B3LYP run on magnesium mercury selenide MgHg2Se3 [Cc] finished: calculated bandgap energy = 1.22 eV
HSE06 run on rhombohedral potassium niobate, -1.5% biaxial strain in the (11-20) plane (remark: doubtful) finished: hole effective mass (harmonic mean over directions) = 1.467 mₑ
SCAN run on orthorhombic iridium monosilicide, +1.5% biaxial strain in the (001) plane, other dimensions held finished: near-Fermi-level density of states (DOS, window half-width ≈ 0.2 eV) = 0.443 states/eV per atom
GAM run on calcium lead copper oxide CaPbCu4O6 [Pmm2] finished: near-Fermi-level density of states (DOS, window half-width ≈ 0.4 eV) = 0.347 states/eV per atom
LDA run on intermetallic Cr7Sn [Pm-3] finished: minimum optical phonon frequency ω_min at the Γ point (imaginary modes negative) = 136.4 cm-1
r2SCAN run on SrLaAsSe [P21/m] finished: calculated bandgap energy = 1.09 eV
r2SCAN run on ruthenium zinc silicide Ru3ZnSi2 [P4/mmm], at 9 GPa finished: calculated bandgap energy = 0.00 eV
HSE06 run on TiNbCo2Cu [Pmc21] finished: calculated bandgap energy = 0.00 eV
PBEsol run on GeHfO3 [Pm-3m], at 9 GPa (remark: doubtful) finished: hole effective mass (harmonic mean over directions) = 1.605 mₑ
r2SCAN run on BaB6 (barium hexaboride) [Pm-3m] finished: bulk modulus = 150 GPa
r2SCAN run on In2Ga3As2Bi3 [Imm2], +1.5% biaxial strain in the (001) plane finished: volume = 31.0 Å³/atom
r2SCAN run on chromium silver telluride CrAgTe4 [P2/m] finished: total magnetic moment per atom = 0.00 μ_B/atom
r2SCAN+D3(BJ) run on C16H24I4CuN2 [C2] finished: max. atomic spin moment ms = 0.372 μB
PBEsol run on MnCu2TeO6 [R3] finished: total magnetic moment per atom = 0.29 μ_B/atom
r2SCAN run on intermetallic TaCo2 [Cmcm] finished: theoretical density = 13.21 g cm⁻³, mean nearest-neighbour distance = 2.513 Å, lattice parameter a = 3.562 Å, unit cell dimension b = 11.41 Å, unit-cell parameter c = 3.696 Å, avg. NN distance at the Co site (12 neighbors) = 2.598 Å; vs observed: TaCo2 (α, MgZn2 type, P63/mmc): density = 12.73 g/cm³ (X-ray density, X-ray diffraction)
AM05 run on Ti3NbC2N2 [R3m] finished: near-Fermi-level density of states (DOS, window half-width ≈ 0.2 eV) = 0.367 states/eV per atom
r2SCAN run on Zn2SbMn3O8 [R-3m] (remark: not the ground state) finished: near-Fermi-level density of states (DOS, window half-width ≈ 0.4 eV) = 0.220 states/eV per atom, spin polarization near the Fermi level = 97.96 %, shear modulus (VRH average) = 59.00 GPa, Young's modulus (Voigt–Reuss–Hill average) = 157.4 GPa, stiffness matrix element C11 = 236.8 GPa, stiffness matrix element C12 = 122.1 GPa
PET-OMat-S (machine-learned potential) run on Bi8O8Te3S [P4/mmm], +1.5% shear strain between [110] and [001] finished: E(ε) − E(0) = -0.008 meV/atom, τ = 0.025 GPa
SOGGA11 run on intermetallic Co2NiCu3Sn2 [Pm], +0.5% uniaxial strain along [001] finished: total magnetic moment per atom = 0.19 μ_B/atom
BEEF-vdW run on Sn2CdTe3 [C2/c] finished: volume = 32.6 Å³/atom
HSEsol run on wurtzstannite copper zinc germanium sulfide finished: calculated bandgap energy = 1.75 eV; vs observed: band gap = 2.04 eV (orthorhombic)
PBEsol run on intermetallic Co4Ga [I4/m], spins alternating (001) planes finished: near-Fermi-level density of states (DOS, window half-width ≈ 0.4 eV) = 1.702 states/eV per atom, max. atomic spin moment ms = 0.000 μB, energy relative to the ferromagnetically initialized state = 62.55 meV per Co atom
PBEsol run on Li2Lu2Pd2SiGe [R3m] finished: volume = 15.8 Å³/atom
SevenNet-l3i5 (machine-learned potential) run on CdSnZn2Te4 [Aem2] finished: formation energy per atom = -0.36 eV/atom